r2SCAN gives Sr2Pd3AgSb4 (P-4m2, no. 115) a wavelength of the dip in reflectivity of 490 nm and a reflectance R(λ_dip) of 21 %.

r2SCAN with spin–orbit coupling predicts that Ac2SnCl2 (P-3m1, no. 164) has a spin splitting ΔE_VB of 0.00 meV, an α (VB spin splitting) of 0.00 eV Å, a conduction-band spin splitting Δ_c of 0.00 meV and a conduction band spin splitting parameter α_c of 0.00 eV Å.